Relaxed structures from a DFT study of C on Hf's site near the interface of amorphous HfO2 on amorphous InGaZn4O7

They can include metastable forms and reference structures, such as a clean host or a free molecule. Learned potentials proposed many of the starting structures, and made any amorphous part.

A periodic cell (CGa11Hf39In11O157Zn44, charge +2), relaxed in HSE06:
263
Lattice="11 0 0 0 11 0 0 0 26.5684" pbc="T T T"
O 4.395 8.555 0.029
O 2.926 6.383 0.581
O 10.924 7.082 0.573
In 1.498 2.525 0.836
O 6.727 8.969 0.938
O 9.693 9.486 0.924
Zn 7.312 7.112 1.149
Zn 0.118 10.792 1.097
O 1.883 9.961 1.248
O 6.151 5.544 1.317
Zn 2.858 8.333 1.335
Zn 5.864 1.78 1.437
O 1.202 4.466 1.403
O 5.138 10.963 1.507
In 7.947 10.498 1.595
Zn 4.382 5.976 1.945
O 10.85 1.583 2.011
Zn 3.288 0.042 2.12
Zn 10.136 7.875 2.22
O 7.786 1.424 2.292
O 2.612 1.849 2.451
Zn 5.5 9.158 2.536
O 5.35 3.242 2.569
O 8.861 4.101 2.705
Zn 6.887 4.351 2.715
Ga 9.277 2.343 2.772
O 8.391 7.224 2.817
O 4.182 7.799 2.791
Zn 1.427 5.148 3.161
O 3.408 5.425 3.594
O 7.017 9.941 3.592
Zn 0.958 1.835 3.708
In 3.712 3.202 3.745
O 0.079 6.47 3.668
O 10.246 9.139 3.933
O 3.956 10.54 3.975
In 9.003 5.676 4.148
Zn 5.743 0.218 4.406
O 1.7 3.524 4.403
O 9.938 1.845 4.501
Ga 3.617 7.076 4.52
Zn 8.186 8.664 4.472
O 7.047 4.857 4.633
O 2.164 8.327 4.578
Zn 10.119 10.912 4.742
Ga 0.38 7.91 4.785
O 5.001 2.071 5.042
O 1.258 0.277 5.059
Ga 2.72 10.011 5.165
Zn 6.357 3.347 5.533
O 8.225 7.159 5.704
O 5.02 7.395 5.654
Zn 1.009 4.659 5.906
O 10.002 4.924 5.875
Zn 9.546 3.02 6.102
Zn 6.47 6.136 6.067
O 8.851 10.365 6.107
O 2.316 6.045 6.335
O 5.98 10.831 6.393
Ga 1.181 1.312 6.621
O 0.037 7.883 6.578
Zn 4.682 1.314 6.793
O 7.749 2.393 6.752
Zn 5.339 8.956 6.77
Ga 7.658 0.482 6.943
O 0.456 2.953 6.908
O 5.356 4.527 6.934
O 3.283 9.457 6.869
O 2.855 1.084 7.331
In 9.421 6.519 7.341
Zn 10.155 9.515 7.349
Zn 3.674 5.279 7.485
Zn 1.954 7.615 7.555
O 0.081 0.249 7.653
O 7.623 5.507 8.103
O 6.322 8.32 8.403
Ga 2.662 10.43 8.429
O 5.228 2.028 8.542
In 6.566 3.667 8.478
Zn 0.602 3.828 8.705
O 10.65 5.52 8.742
O 7.67 0.248 8.755
O 9.382 8.351 8.763
O 1.455 9.05 8.826
O 2.575 4.125 8.927
O 3.51 6.887 8.91
Zn 3.316 2.349 9.232
Ga 0.193 0.878 9.383
Zn 4.621 8.387 9.504
O 4.166 10.277 9.609
Zn 5.743 0.526 9.665
O 2.007 0.78 9.7
In 6.721 6.477 9.696
O 10.557 2.529 9.755
In 7.726 9.344 9.8
O 5.361 4.894 10.135
In 10.94 8.88 10.28
O 10.091 10.817 10.35
Zn 8.327 1.377 10.383
In 3.321 5.474 10.438
O 7.338 3.091 10.471
Ga 10.258 5.841 10.468
O 6.058 8.073 10.927
O 8.431 6.058 10.951
O 4.029 2.097 11.098
O 0.512 7.037 11.097
O 6.99 10.998 11.124
Zn 5.527 3.319 11.432
In 3.145 0.148 11.474
O 8.955 8.811 11.498
Zn 10.874 2.517 11.722
Zn 8.47 4.181 11.651
O 10.491 4.465 11.733
O 1.599 9.709 11.814
O 2.4 4.651 12.148
O 3.793 6.949 12.141
Zn 2.107 7.913 12.051
Zn 9.353 10.597 12.197
O 9.155 1.606 12.319
O 1.267 1.424 12.428
Zn 8.327 7.34 12.562
Ga 5.163 8.141 12.632
O 4.618 9.984 12.616
Zn 2.665 2.739 12.68
Zn 0.666 5.522 12.933
Zn 6.386 10.859 12.939
O 5.152 4.038 13.308
Zn 3.642 5.374 13.54
O 6.537 7.095 13.464
Zn 1.001 10.816 13.465
O 8.283 4.123 13.609
O 3.751 1.354 13.69
O 1.424 7.234 13.742
O 10.222 9.999 13.848
O 6.667 1.64 13.876
Ga 8.409 2.287 13.896
O 9.61 6.613 13.918
Zn 6.574 5.143 14.022
Zn 10.743 8.139 14.323
O 7.22 9.655 14.288
O 2.316 3.486 14.635
Zn 4.034 10.512 14.615
O 4.558 8.426 14.672
Hf 5.031 2.32 14.793
O 0.298 4.429 14.775
O 2.101 10.051 14.928
O 9.376 1.515 15.24
C 1.417 4.026 15.325
Hf 2.64 7.868 15.299
Hf 9.32 5.25 15.396
O 3.266 5.98 15.375
Hf 8.812 10.416 15.377
Hf 6.605 7.958 15.496
O 7.383 6 15.662
O 4.877 0.745 16.088
O 5.12 3.883 16.11
O 0.723 8.067 16.139
O 8.562 8.443 16.114
O 8.158 3.764 16.197
O 7.595 0.471 16.603
O 1.61 4.22 16.57
O 10.373 10.128 16.6
O 1.557 1.374 16.865
Hf 1.369 10.237 16.922
O 5.352 6.561 17
O 5.975 9.12 17.034
O 9.873 6.107 17.112
O 2.995 8.861 17.097
Hf 3.595 4.936 17.17
Hf 8.75 2.107 17.274
Hf 6.699 4.787 17.451
Hf 10.149 8.105 17.46
Hf 5.917 0.119 17.722
O 10.197 3.578 17.881
O 2.058 0.807 18.139
Hf 4.562 8.015 18.166
O 10.176 1.107 18.375
O 7.32 2.984 18.41
O 3.068 6.424 18.434
Hf 0.802 2.535 18.576
O 5.025 4.439 18.583
O 0.516 9.33 18.603
O 2.543 3.803 18.83
O 7.779 5.942 18.763
O 8.858 8.741 18.952
O 4.755 9.932 18.961
O 7.554 0.443 19.072
O 5.083 1.512 19.164
Hf 9.682 5.182 19.185
O 0.272 6.811 19.361
Hf 9.356 10.717 19.669
O 5.677 7.51 19.828
Hf 4.232 3.208 20.01
Hf 1.885 5.654 20.04
O 0.323 4.268 20.142
Hf 7.724 7.691 20.286
O 0.741 1.819 20.444
O 8.844 3.7 20.407
Hf 1.095 8.764 20.419
Hf 7.305 2.111 20.465
Hf 4.399 0.017 20.575
O 2.441 10.294 20.581
O 2.701 7.525 20.824
O 9.083 6.411 20.947
O 9.08 1.228 20.965
O 5.89 3.497 21.084
O 10.909 10.32 21.052
O 3.379 1.673 21.217
O 3.361 4.746 21.2
O 8.372 9.562 21.305
O 6.21 0.544 21.397
Hf 10.282 2.826 21.529
Hf 4.715 7.455 21.685
Hf 1.63 0.674 21.907
O 4.76 9.496 21.896
O 10.993 8.024 22.103
O 6.765 7.982 22.158
O 1.242 5.834 22.26
O 5.651 5.906 22.558
O 7.612 2.52 22.683
Hf 6.649 10.047 22.67
O 1.378 3.019 22.777
Hf 9.961 6.192 22.767
Hf 9.96 9.895 22.883
O 10.821 1.03 22.96
Hf 6.372 4.096 23.031
O 10.139 4.173 23.009
Hf 2.645 4.446 23.08
O 1.629 9.7 23.071
O 3.643 7.437 23.402
Hf 1.615 7.635 23.415
O 8.101 5.493 23.521
O 4.448 3.468 23.594
O 8.296 10.818 23.615
O 8.974 8.051 23.7
O 2.337 0.955 23.862
O 5.703 0.627 24.221
Hf 7.058 7.126 24.155
O 6.154 8.961 24.478
Hf 7.663 1.484 24.621
Hf 0.463 2.299 24.559
O 0.001 6.741 24.564
O 2.398 5.68 24.696
Zn 9.087 4.07 24.8
O 10.735 9.709 24.808
Hf 4.043 1.854 24.867
O 9.491 2.083 25.037
O 7.116 3.533 24.993
Hf 1.851 10.348 25.101
O 5.6 6.06 25.21
O 2.087 8.321 25.293
Hf 3.889 7.07 25.437
O 2.332 2.961 25.49
O 10.951 4.095 25.596
Hf 9.868 8.12 25.716
O 3.673 0.006 25.775
O 8.15 7.123 25.933
O 0.813 0.882 26.084
Hf 5.558 10.165 26.075
O 7.257 0.386 26.314
Zn 5.901 4.368 26.314
Hf 1.046 5.627 26.315
O 5.024 2.604 26.401

A periodic cell (CGa11Hf39In11O157Zn44, charge +1, net moment 1 μB), relaxed in HSE06:
263
Lattice="11 0 0 0 11 0 0 0 26.5684" pbc="T T T"
O 4.408 8.562 0.031
O 2.938 6.402 0.584
O 10.936 7.094 0.572
In 1.493 2.525 0.833
O 6.742 8.974 0.929
O 9.702 9.494 0.913
Zn 7.321 7.112 1.135
Zn 0.132 10.796 1.081
O 6.157 5.546 1.322
Zn 2.863 8.346 1.326
O 1.882 9.966 1.303
Zn 5.867 1.782 1.435
O 1.221 4.471 1.41
O 5.14 10.964 1.509
In 7.957 10.504 1.588
Zn 4.387 5.984 1.943
O 10.852 1.587 2.005
Zn 3.294 0.047 2.139
Zn 10.142 7.881 2.217
O 7.79 1.426 2.293
O 2.61 1.854 2.456
Zn 5.512 9.159 2.518
O 5.353 3.239 2.576
O 8.862 4.103 2.706
Zn 6.885 4.352 2.721
Ga 9.281 2.345 2.771
O 8.396 7.225 2.809
O 4.194 7.806 2.792
Zn 1.432 5.151 3.17
O 3.414 5.43 3.595
O 7.022 9.943 3.588
Zn 0.959 1.833 3.713
In 3.713 3.202 3.749
O 0.079 6.469 3.671
O 10.245 9.137 3.935
O 3.951 10.543 3.993
In 8.999 5.679 4.149
Zn 5.744 0.207 4.413
O 1.7 3.525 4.407
O 9.939 1.842 4.498
Ga 3.627 7.085 4.513
Zn 8.186 8.663 4.471
O 7.046 4.852 4.64
O 2.164 8.324 4.582
Ga 0.379 7.907 4.789
Zn 10.112 10.908 4.751
O 4.997 2.063 5.043
O 1.249 0.273 5.07
Ga 2.712 10.01 5.176
Zn 6.356 3.337 5.539
O 8.223 7.159 5.698
O 5.019 7.386 5.663
Zn 0.994 4.651 5.912
O 9.99 4.918 5.875
Zn 9.533 3.013 6.106
Zn 6.47 6.123 6.089
O 8.846 10.364 6.117
O 2.293 6.038 6.34
O 5.975 10.818 6.396
Ga 1.167 1.301 6.64
O 0.026 7.882 6.579
Zn 4.671 1.299 6.792
O 7.743 2.381 6.75
Zn 5.324 8.947 6.788
O 0.44 2.944 6.907
O 5.335 4.506 6.925
O 3.269 9.451 6.88
Ga 7.648 0.473 6.962
O 2.844 1.073 7.34
In 9.409 6.52 7.344
Zn 10.147 9.511 7.366
Zn 3.657 5.263 7.469
Zn 1.943 7.607 7.564
O 0.065 0.246 7.674
O 7.59 5.511 8.073
O 6.304 8.316 8.413
Ga 2.645 10.415 8.45
O 5.22 2.011 8.534
In 6.532 3.666 8.493
Zn 0.582 3.813 8.711
O 10.622 5.502 8.743
O 7.654 0.242 8.773
O 9.361 8.343 8.765
O 1.429 9.038 8.831
O 2.56 4.105 8.899
O 3.497 6.884 8.895
Zn 3.297 2.328 9.22
Ga 0.181 0.867 9.413
Zn 4.608 8.374 9.529
O 4.152 10.26 9.62
Zn 5.712 0.534 9.702
O 1.995 0.761 9.711
In 6.703 6.469 9.689
O 10.543 2.521 9.764
In 7.702 9.34 9.822
O 5.341 4.88 10.104
In 10.913 8.868 10.298
Zn 8.29 1.381 10.408
In 3.301 5.46 10.41
O 10.072 10.804 10.368
O 7.311 3.097 10.48
Ga 10.225 5.824 10.471
O 8.401 6.053 10.939
O 6.057 8.052 10.938
O 4.029 2.062 11.068
O 0.489 7.019 11.087
O 6.961 10.995 11.148
In 3.15 0.133 11.505
Zn 5.505 3.307 11.454
O 8.928 8.796 11.506
Zn 10.816 2.519 11.745
Zn 8.404 4.204 11.704
O 10.432 4.459 11.744
O 1.598 9.697 11.808
Zn 2.111 7.902 12.029
O 2.344 4.639 12.085
O 3.788 6.928 12.1
Zn 9.312 10.591 12.21
O 9.098 1.604 12.337
O 1.219 1.422 12.411
Zn 2.638 2.729 12.633
Zn 8.282 7.319 12.576
O 4.631 9.941 12.617
Ga 5.168 8.091 12.655
Zn 0.628 5.528 12.921
Zn 6.372 10.88 12.99
O 5.046 3.973 13.268
Zn 3.61 5.345 13.472
O 6.515 7.028 13.496
Zn 0.998 10.815 13.458
O 8.207 4.128 13.65
O 3.677 1.294 13.655
O 1.443 7.219 13.716
O 10.223 9.996 13.831
O 6.6 1.642 13.93
Ga 8.33 2.286 13.918
O 9.631 6.63 13.875
Zn 6.449 5.027 14.203
Zn 10.766 8.145 14.309
O 7.25 9.638 14.294
O 2.221 3.481 14.551
Zn 4.047 10.404 14.584
O 4.557 8.365 14.667
O 0.241 4.446 14.755
Hf 4.868 2.26 14.871
O 2.089 10.009 14.911
O 9.356 1.522 15.235
C 1.356 4.003 15.289
O 3.271 5.91 15.322
Hf 2.638 7.798 15.305
Hf 9.334 5.3 15.393
Hf 8.84 10.406 15.389
Hf 6.623 7.946 15.514
O 7.452 6.057 15.709
O 5.464 4.101 15.899
O 4.973 0.51 15.966
O 0.733 7.952 16.119
O 8.601 8.451 16.137
O 8.254 3.813 16.244
O 1.55 4.16 16.538
O 10.46 10.107 16.539
O 7.648 0.442 16.658
O 3.904 2.803 16.651
Hf 1.442 10.236 16.91
O 5.38 6.58 16.975
Hf 3.646 4.825 17.064
O 9.898 6.099 17.144
O 3.024 8.834 17.076
O 6.021 9.077 17.084
Hf 8.773 2.122 17.264
O 1.757 1.076 17.461
Hf 6.767 4.826 17.466
Hf 10.204 8.101 17.459
Hf 5.926 0.069 17.698
O 10.242 3.562 17.944
Hf 4.554 7.963 18.171
O 10.153 1.086 18.355
O 7.352 2.986 18.42
O 3.07 6.355 18.361
Hf 0.86 2.497 18.514
O 5.07 4.434 18.527
O 0.592 9.342 18.577
O 7.816 6 18.806
O 2.515 3.816 18.882
O 4.728 9.916 18.946
O 8.916 8.751 18.968
O 7.526 0.408 19.124
O 5.093 1.493 19.152
Hf 9.723 5.192 19.201
O 0.304 6.851 19.35
Hf 9.351 10.735 19.665
O 5.694 7.493 19.828
Hf 4.254 3.21 19.954
Hf 1.931 5.66 19.984
O 0.314 4.357 20.24
Hf 7.752 7.688 20.265
O 0.782 1.835 20.391
O 8.842 3.731 20.433
Hf 1.117 8.763 20.402
Hf 7.318 2.109 20.466
Hf 4.42 0.016 20.56
O 2.454 10.315 20.555
O 2.754 7.541 20.744
O 9.109 1.26 20.957
O 9.115 6.434 20.966
O 10.927 10.327 21.035
O 5.895 3.5 21.071
O 3.399 1.682 21.186
O 3.41 4.789 21.18
O 8.39 9.58 21.323
O 6.213 0.551 21.417
Hf 10.323 2.865 21.493
Hf 4.734 7.454 21.674
Hf 1.654 0.692 21.88
O 4.774 9.489 21.889
O 0.014 8.04 22.108
O 6.784 7.987 22.144
O 1.275 5.875 22.287
O 5.687 5.921 22.584
O 7.6 2.503 22.691
Hf 6.664 10.045 22.667
O 1.43 3.046 22.762
Hf 10 6.181 22.763
O 10.853 1.051 22.939
Hf 9.966 9.902 22.856
Hf 6.384 4.089 23.022
O 10.178 4.149 23.032
Hf 2.68 4.489 23.052
O 1.674 9.716 23.051
O 3.639 7.414 23.383
Hf 1.618 7.66 23.431
O 8.136 5.482 23.524
O 4.467 3.48 23.598
O 8.308 10.816 23.626
O 8.99 8.046 23.692
O 2.364 0.976 23.84
Hf 7.074 7.118 24.129
O 5.708 0.626 24.238
Hf 0.477 2.331 24.533
O 6.159 8.954 24.474
Hf 7.678 1.489 24.616
O 0.018 6.746 24.574
O 2.421 5.675 24.718
Zn 9.094 4.077 24.807
O 10.761 9.697 24.78
Hf 4.051 1.868 24.867
O 9.505 2.089 25.027
O 7.122 3.536 24.994
Hf 1.86 10.374 25.065
O 5.615 6.074 25.22
O 2.115 8.349 25.295
Hf 3.903 7.079 25.431
O 2.337 2.954 25.503
O 10.958 4.101 25.614
Hf 9.875 8.124 25.707
O 3.674 0.016 25.776
O 8.163 7.12 25.925
O 0.814 0.885 26.062
Hf 5.564 10.172 26.064
O 7.261 0.395 26.318
Zn 5.909 4.377 26.309
Hf 1.06 5.632 26.321
O 5.029 2.617 26.407

A periodic cell (CGa11Hf39In11O157Zn44, charge +1, net moment 1 μB), relaxed in HSE06:
263
Lattice="11 0 0 0 11 0 0 0 26.5684" pbc="T T T"
O 4.377 8.553 0.081
O 2.902 6.392 0.624
O 10.909 7.079 0.577
In 1.509 2.512 0.803
O 6.724 8.955 0.948
O 9.688 9.488 0.913
Zn 0.123 10.784 1.099
Zn 7.313 7.096 1.152
O 6.15 5.529 1.33
O 1.863 9.945 1.338
Zn 5.881 1.755 1.408
O 1.204 4.441 1.397
Zn 2.843 8.325 1.401
O 5.139 10.947 1.521
In 7.946 10.483 1.605
O 10.864 1.577 2.003
Zn 4.398 5.997 1.967
Zn 3.292 0.034 2.13
Zn 10.135 7.888 2.211
O 7.804 1.405 2.313
O 2.629 1.851 2.423
O 5.392 3.201 2.566
Zn 5.498 9.135 2.557
O 8.885 4.09 2.688
Zn 6.91 4.331 2.708
Ga 9.296 2.33 2.772
O 8.403 7.217 2.808
O 4.18 7.784 2.84
Zn 1.452 5.136 3.141
O 3.43 5.393 3.589
O 0.109 6.468 3.644
O 7.027 9.928 3.596
Zn 0.98 1.825 3.687
In 3.739 3.188 3.721
O 10.256 9.145 3.914
O 3.978 10.553 3.982
In 9.029 5.672 4.124
Zn 5.769 0.235 4.387
O 1.724 3.509 4.383
O 9.963 1.842 4.503
Zn 8.213 8.682 4.496
O 7.081 4.841 4.623
Ga 3.594 7.018 4.589
O 2.177 8.331 4.577
Ga 0.394 7.917 4.753
Zn 10.149 10.909 4.761
O 1.277 0.273 5.048
O 5.022 2.072 5.036
Ga 2.743 10.008 5.163
Zn 6.388 3.335 5.525
O 8.254 7.151 5.683
O 5.05 7.37 5.653
O 10.045 4.927 5.842
Zn 1.053 4.672 5.866
Zn 9.584 3.028 6.1
Zn 6.506 6.121 6.056
O 8.888 10.325 6.115
O 2.404 6.066 6.253
O 6.018 10.834 6.371
O 0.067 7.87 6.547
Ga 1.205 1.33 6.6
O 7.785 2.38 6.741
Zn 5.386 8.956 6.719
Zn 4.708 1.302 6.782
Ga 7.702 0.463 6.938
O 0.514 2.987 6.883
O 5.382 4.514 6.924
O 3.322 9.44 6.858
O 2.875 1.063 7.298
In 9.463 6.531 7.307
Zn 10.252 9.516 7.386
Zn 3.714 5.29 7.49
Zn 2.002 7.647 7.504
O 0.048 0.325 7.62
O 7.674 5.473 8.038
O 6.375 8.319 8.335
Ga 2.684 10.438 8.423
O 5.237 2.017 8.531
In 6.592 3.644 8.462
Zn 0.652 3.857 8.681
O 10.706 5.551 8.693
O 1.395 9.106 8.702
O 7.679 0.248 8.75
O 9.429 8.345 8.777
O 2.624 4.147 8.913
O 3.511 6.902 8.882
Zn 3.333 2.349 9.229
Ga 0.219 0.91 9.363
Zn 4.668 8.395 9.413
In 6.769 6.476 9.595
O 4.174 10.261 9.59
Zn 5.733 0.506 9.652
O 2.036 0.795 9.684
O 10.631 2.573 9.727
In 7.793 9.363 9.804
O 5.39 4.914 10.086
In 0.019 8.906 10.306
O 10.095 10.851 10.306
Zn 8.299 1.365 10.416
In 3.354 5.486 10.443
Ga 10.277 5.875 10.412
O 7.354 3.11 10.453
O 6.127 8.051 10.826
O 8.452 6.114 10.894
O 6.955 0 11.11
O 4.045 2.124 11.085
O 0.552 7.013 11.095
Zn 5.555 3.346 11.416
In 3.112 0.116 11.538
O 9.019 8.876 11.524
Zn 8.472 4.242 11.631
O 1.608 9.666 11.643
Zn 10.895 2.586 11.691
O 10.467 4.501 11.668
Zn 2.207 7.961 12.041
O 3.822 6.883 12.118
O 2.389 4.643 12.152
Zn 9.544 10.665 12.198
O 9.168 1.667 12.288
O 1.286 1.462 12.387
Zn 8.333 7.381 12.509
Ga 5.216 8.069 12.473
Zn 2.742 2.726 12.566
O 4.631 9.824 12.56
Zn 0.707 5.581 12.855
Zn 6.312 10.876 12.918
O 5.108 4.047 13.273
O 6.536 7.136 13.415
O 3.84 1.088 13.545
O 8.188 4.191 13.577
Zn 3.563 5.313 13.622
O 1.479 7.346 13.714
O 6.608 1.682 13.818
Ga 8.336 2.352 13.824
Zn 0.981 0.362 13.949
O 9.576 6.784 13.943
O 10.301 10.165 13.892
Zn 6.496 5.165 14.031
Zn 10.822 8.282 14.265
O 7.191 9.717 14.301
O 0.01 4.869 14.54
O 2.825 3.189 14.632
Zn 4.04 10.407 14.641
Hf 4.933 2.294 14.757
O 4.505 8.41 14.811
O 2.083 10.102 15.044
O 9.259 1.574 15.192
O 1.067 1.959 15.301
Hf 9.246 5.393 15.424
O 3.129 5.905 15.447
Hf 2.585 7.822 15.366
Hf 6.567 8.048 15.446
Hf 8.807 10.473 15.378
C 1.92 2.838 15.5
O 7.27 6.082 15.649
O 4.876 0.767 16.098
O 5.16 3.861 16.096
O 0.671 8.014 16.144
O 8.537 8.497 16.101
O 8.166 3.873 16.23
O 1.977 3.453 16.636
O 10.393 10.175 16.572
O 7.629 0.471 16.682
Hf 1.401 10.228 17.031
O 5.258 6.456 17.086
O 5.96 9.088 17.066
Hf 8.777 2.182 17.218
Hf 3.585 4.878 17.222
O 9.808 6.16 17.193
O 2.931 8.809 17.204
Hf 10.089 8.162 17.428
Hf 6.657 4.779 17.458
Hf 5.914 0.114 17.75
O 1.869 0.924 17.828
O 10.271 3.612 17.87
Hf 4.535 7.97 18.194
O 10.108 1.136 18.371
O 7.312 2.919 18.384
Hf 0.847 2.461 18.538
O 3.03 6.371 18.485
O 4.999 4.337 18.599
O 0.401 9.361 18.646
O 7.727 5.91 18.815
O 2.479 3.843 18.976
O 8.802 8.716 18.96
O 4.734 9.915 18.968
O 7.477 0.334 19.164
O 5.063 1.494 19.203
Hf 9.666 5.175 19.207
O 0.304 6.831 19.446
Hf 9.338 10.698 19.658
O 5.638 7.477 19.86
Hf 4.199 3.187 20.079
Hf 1.862 5.624 20.122
O 0.239 4.326 20.271
Hf 7.695 7.659 20.293
O 0.736 1.819 20.432
O 8.798 3.675 20.394
Hf 1.05 8.712 20.432
Hf 7.278 2.063 20.453
O 2.412 10.266 20.57
Hf 4.372 10.979 20.587
O 2.673 7.508 20.904
O 9.064 1.209 20.954
O 9.062 6.396 20.976
O 5.886 3.471 21.105
O 10.884 10.296 21.065
O 3.355 1.64 21.236
O 3.386 4.756 21.291
O 8.36 9.541 21.331
O 6.165 0.533 21.448
Hf 10.257 2.825 21.508
Hf 4.695 7.416 21.72
Hf 1.599 0.648 21.893
O 4.739 9.46 21.909
O 10.98 7.996 22.126
O 6.745 7.965 22.172
O 1.232 5.802 22.334
O 5.676 5.893 22.617
O 7.609 2.484 22.704
Hf 6.628 10.023 22.684
O 1.37 2.998 22.773
Hf 9.966 6.15 22.782
Hf 9.927 9.868 22.878
O 10.802 1.008 22.965
Hf 6.377 4.061 23.045
O 10.124 4.116 23.041
O 1.625 9.676 23.066
Hf 2.638 4.407 23.154
O 3.649 7.419 23.445
Hf 1.62 7.616 23.422
O 4.457 3.435 23.606
O 8.11 5.46 23.561
O 8.274 10.787 23.642
O 8.958 8.024 23.707
O 2.34 0.928 23.842
O 5.686 0.601 24.25
Hf 7.037 7.095 24.157
Hf 0.432 2.296 24.538
O 6.136 8.935 24.502
Hf 7.657 1.464 24.629
O 10.993 6.728 24.578
O 2.397 5.675 24.745
Zn 9.066 4.057 24.837
O 10.723 9.695 24.805
Hf 4.034 1.816 24.861
O 7.089 3.505 25.017
O 9.474 2.065 25.068
Hf 1.828 10.337 25.069
O 5.581 6.057 25.253
O 2.079 8.321 25.302
O 2.315 2.966 25.429
Hf 3.875 7.074 25.482
O 10.935 4.086 25.612
Hf 9.852 8.106 25.712
O 3.647 10.981 25.789
O 8.141 7.102 25.939
O 0.816 0.877 26.075
Hf 5.542 10.146 26.094
O 7.227 0.395 26.344
Zn 5.864 4.352 26.326
Hf 1.028 5.624 26.33
O 4.969 2.596 26.412
